DFT results

| Formula | System | Functional | Distance from the Rh atom to its nearest neighbour, O (charge -5) [Å] | Displacement of the Rh atom from the lattice site (charge -5) [Å] |
|---|---|---|---|---|
| paratellurite (TeO2) | Rh substituting for Te | DFT (r2SCAN) | 2.07 | 0.80 |